PBEsol predicts that WMn2B4 (tungsten manganese boride) (space group Immm, #71) has a calculated density of 9.59 g cm⁻³, an energy above the convex hull of competing phases of 15 meV per atom and a density of states at the Fermi level of 0.32 per eV per atom.

r2SCAN predicts that the (201) surface plane of Pt5Cu2Si (platinum copper silicide) (space group Pbam, #55) has a surface energy per unit area of 1.56 J/m2.

r²SCAN+rVV10 gives the (100) surface plane of In2Ga3Sb3As2 (space group Imm2, #44) a surface energy per unit area of 0.68 J/m2.

r2SCAN predicts that BaRuO3 (barium ruthenium oxide) (space group P21/m, #11) has a modulus of elasticity in shear of 38 GPa and a Young's modulus of elasticity of 97 GPa.